Simulation summary

crystal & symmetry & system & functional & remark & valence band maximum below the vacuum level [eV] \\
\hline
Pb$_{6}$S$_{2}$SeTe$_{3}$ & C2/m & (010) slab, 19.7-Å-thick slab & PBEsol & - & 4.5 \\
CsRbSe$_{4}$Y$_{2}$ & P$\bar{6}$m2 & (11$\bar{2}$0) slab, 6.3-Å-thick slab & r2SCAN & - & 4.1 \\
ClMoO$_{5}$PRb & P4/nmm & (100) slab, 6.5-Å-thick slab & r2SCAN & - & 5.0 \\
As$_{3}$In$_{5}$PSb & Imm2 & (100) slab, 8.7-Å-thick slab & LDA & - & 4.9 \\
CsAuTe & Pmma & (001) surface, 21.8 Å film & HSE06 & - & 3.8 \\
AlAs$_{3}$Ga$_{4}$N$_{2}$ & R3m & (11$\bar{2}$0) slab, 5.5-Å-thick slab & HSE06 & - & 5.5 \\
GeSe$_{4}$Sn & P$\bar{4}$2c & (101) slab, 15.1-Å-thick slab & r2SCAN+D3(BJ) & - & 5.3 \\
ScAgSe2 & P-3m1 & (10-10) surface, 13.4 Å film & PBEsol & - & 5.3 \\
Al$_{5}$AsPSb$_{3}$ & Imm2 & (010) slab, 4.2-Å-thick slab & HSE06 & - & 5.3 \\
Ga2SSe2 & Cm & (010) surface, 9.4 Å film & PBEsol & - & 5.6 \\
GaInS$_{2}$ & P6$_{3}$mc & 2D sheet, 1 layer thick & vdW-DF-cx & doubtful & 6.4 \\
H$_{6}$PtSr$_{2}$ & Cmce & (110) slab, 7.7-Å-thick slab & vdW-DF-cx & - & 3.9 \\